{"compound": "trigonal PoSbBr", "space_group": "P3m1", "system": "Ta_Po, on 1 of 9 sublattice sites", "method": "HSE06+D3(BJ)", "theoretical ε(lowest unoccupied) − ε(highest occupied) [eV]": 0.311, "net spin magnetization integrated over the cell [Bohr magnetons]": 1, "largest on-site spin moment [Bohr magnetons]": 0.640}
{"compound": "tetragonal Mg2MnRh3", "space_group": "P4/mmm", "system": "neutral Mn_Rh (8-fold site), calculated in a cell of 24 atoms", "method": "DFT-PBEsol", "mean radial shift ⟨Δr⟩ of the defect's first neighbours (negative if inward) [angstrom]": 0.070, "maximum host-atom displacement Δr_max [angstrom]": 0.070}
{"compound": "triclinic MoAl4", "space_group": "P1", "system": "Si_Al (site 2 of 7), on 1 of 24 sublattice sites", "method": "PET-OMat-S (machine-learned potential)", "substitution energy E_sub [eV]": 0.11}
{"compound": "orthorhombic TlTaSe3(010) surface", "space_group": "Pnma", "system": "7.2 Å thick", "method": "DFT-HSE06", "surface energy [J m⁻²]": 0.11}
{"compound": "ZrO2", "space_group": "Pnma", "method": "DFT-PBEsol", "median optical transition energy [eV]": 8.216}
{"compound": "trigonal Pb6STe5", "space_group": "P-3m1", "method": "optPBE-vdW", "theoretical E_g [eV]": 0.71}
{"compound": "Ca2LaIr", "space_group": "Pnma", "method": "DFT-r2SCAN", "E_f [eV/atom]": -0.42}
{"compound": "hexagonal Ba4SrGaAl5", "space_group": "P-6m2", "system": "neutral v_Ga, 44-atom supercell, referenced to the pure elements", "method": "r2SCAN+SOC", "remark": "doubtful: it includes the strain energy of another functional's geometry", "energy of formation [eV]": 0.80}